Q: What does SevenNet-l3i5 (machine-learned potential) give for In substituting for Sn in SnGe2 (space group I41/amd) (1 in 10)?
A: The energy of substitution is 0.23 eV.

Q: What does r2SCAN+rVV10 give for indium substituting for titanium in ordered Zr0.5Ti0.5Te2 (space group P2/m, no. 10) (site fraction 1/4) (remark: doubtful: it includes the strain energy of another functional's geometry)?
A: The energy of substitution is 2.11 eV.

Q: What does PBEsol give for Ni substituting for Al in Pt2CuAl (space group P4/mmm) (1 in 8)?
A: The energy of substitution is 2.47 eV.

Task: estimate the r²SCAN result for antimony substituting for sulfur (site 1 of 7) in ordered TaSnS3.5Se0.5 (space group P3m1, no. 156) (site fraction 1/28) (remark: doubtful: it includes the strain energy of another functional's geometry).
Answer: energy of substitution 2.29 eV

Q: What does MACE-MPA-0 (machine-learned potential) give for lutetium substituting for barium in Ba3Bi2Na3Sb (space group P31m, no. 157) (site fraction 1/9)?
A: The energy of substitution is 1.35 eV.

Q: What does r2SCAN+D3(BJ)-ATM give for copper substituting for zinc in ordered Rb2Cd0.5Zn0.5Sn (space group C2/m, no. 12) (site fraction 1/4) (remark: doubtful: it includes the strain energy of another functional's geometry)?
A: The energy of substitution is 0.98 eV.

Task: estimate the r²SCAN result for mercury substituting for gallium (9-fold site) in Ga4LaPt6 (space group P-6m2, no. 187) (site fraction 1/12).
Answer: energy of substitution 2.44 eV

Task: estimate the LDA result for chlorine substituting for tellurium (site 2 of 2) in AsLa4Te3 (space group Cmmm, no. 65) (site fraction 1/12) (remark: doubtful: it includes the strain energy of another functional's geometry).
Answer: energy of substitution -0.29 eV

Q: What does r²SCAN give for aluminum substituting for cadmium in As3Cd2CsMg2 (space group Pmmm, no. 47) (site fraction 1/8) (remark: doubtful)?
A: The energy of substitution is 0.22 eV.

Q: What does r²SCAN give for gallium substituting for cadmium (site 3 of 3) in ordered Mg0.125Cd0.375Zn0.5O (space group Pm, no. 6) (site fraction 1/6)?
A: The energy of substitution is -1.67 eV.

Task: estimate the r²SCAN result for iodine substituting for selenium (site 2 of 2) in GaS3Se4Y8 (space group R-3m, no. 166) (site fraction 1/8).
Answer: energy of substitution 2.36 eV

Task: estimate the vdW-DF-C09 result for barium substituting for potassium in KO8V3 (space group P21/m, no. 11) (site fraction 1/4) (remark: doubtful: it includes the strain energy of another functional's geometry).
Answer: energy of substitution -3.13 eV

Task: estimate the HSE06 result for potassium substituting for cesium in Cl2Cs (space group I4/mmm, no. 139) (site fraction 1/10).
Answer: energy of substitution 0.15 eV

Q: What does WC give for Zr substituting for Y in YSc2 (space group P-3m1) (1 in 9) (remark: doubtful: it includes the strain energy of another functional's geometry)?
A: The energy of substitution is 0.01 eV.

Task: estimate the PBEsol result for arsenic substituting for vanadium in A15 GeV3 (site fraction 1/24).
Answer: energy of substitution 0.26 eV

Q: What does PET-OMat-S (machine-learned potential) give for Mo substituting for Nb in NbGe2 (space group P3212) (1 in 9)?
A: The energy of substitution is 0.79 eV.

Task: estimate the PBEsol result for gallium substituting for indium (14-fold site) in ordered Sr0.5Ca0.5LaIn2 (space group R-3m, no. 166) (site fraction 1/16).
Answer: energy of substitution 0.07 eV

Q: What does PBEsol give for selenium substituting for iodine in IMo3S3 (space group R-3, no. 148) (site fraction 1/4)?
A: The energy of substitution is 0.18 eV.

Task: estimate the r²SCAN result for tungsten substituting for scandium (next to 3 Si and 3 Te) in Sc8SeSi3Te4 (space group R-3m, no. 166) (site fraction 1/16).
Answer: energy of substitution 3.73 eV

Q: What does r²SCAN give for silicon substituting for aluminum in Al2B2Ru3 (space group Cmmm, no. 65) (site fraction 1/10)?
A: The energy of substitution is 0.65 eV.

Q: What does MACE-MPA-0 (machine-learned potential) give for zinc substituting for aluminum (next to 6 Al, 4 Fe and 4 Ni) in Al3Fe2Ni (space group P4/mmm, no. 123) (site fraction 1/12)?
A: The energy of substitution is 1.15 eV.

Q: What does r2SCAN+SOC give for Te substituting for Se in TaMoS3Se (space group R3m) (1 in 4) (remark: doubtful: it includes the strain energy of another functional's geometry)?
A: The energy of substitution is 0.76 eV.

Q: What does HSE06 give for gallium substituting for aluminum (next to 6 Ni) in Al9Cu2Ni2Pt2 (space group P-3m1, no. 164) (site fraction 1/27)?
A: The energy of substitution is 0.40 eV.

Task: estimate the PBEsol result for iron substituting for aluminum (site 3 of 3) in Al2Ti (space group Cmmm, no. 65) (site fraction 1/24).
Answer: energy of substitution 0.70 eV

Q: What does HSE06 give for silver substituting for gold in Au2RhSr8 (space group C2/m, no. 12) (site fraction 1/6)?
A: The energy of substitution is 1.08 eV.

Q: What does r²SCAN give for chromium substituting for niobium (next to 5 Au and 9 Nb) in Au2Nb3 (space group I4/mmm, no. 139) (site fraction 1/15) (remark: doubtful)?
A: The energy of substitution is 0.87 eV.

Q: What does LDA give for Sb substituting for Sn (site 1 of 2) in MoReSn2S8 (space group P1) (1 in 6) (remark: doubtful: it includes the strain energy of another functional's geometry)?
A: The energy of substitution is 0.43 eV.

Task: estimate the HSE06 result for Pb substituting for In in LaCuIn (space group P31m) (1 in 9).
Answer: energy of substitution 0.05 eV

Task: estimate the HSE06 result for Ag substituting for In (site 2 of 2) in InSb-IV (space group Cmcm) (1 in 12) (remark: doubtful: it includes the strain energy of another functional's geometry).
Answer: energy of substitution 0.52 eV

Task: estimate the r2SCAN+D3(BJ) result for indium substituting for gallium in Ag2BaGa2Mg2 (space group R-3m, no. 166) (site fraction 1/8).
Answer: energy of substitution 0.03 eV

Q: What does HSE06 give for Cu substituting for Si (10-fold site) in Ta5Si3 (space group Fmmm) (1 in 12) (remark: doubtful: it includes the strain energy of another functional's geometry)?
A: The energy of substitution is 1.62 eV.

Q: What does r²SCAN give for Ga substituting for Al (next to 6 Al, 2 Pt and 6 Ru) in Ru3PtAl4 (space group Pmmm) (1 in 16)?
A: The energy of substitution is 0.84 eV.